Computed values

crystal  space group  case  functional  remark  result
Sr2FeTaO6  No. 12  (1 1 -1)-oriented surface  band alignment (HSE06, as a correction to r2SCAN+rVV10)  from the mean of two faces 2.4 eV apart; about 1.3 eV more on a face of like energy  HSE06 hole injection barrier from InP at the lowest-energy surface 0.23 eV
Sc2TiO5  No. 62  -  r²SCAN  -  total magnetic moment per atom 0.00 μ_B/atom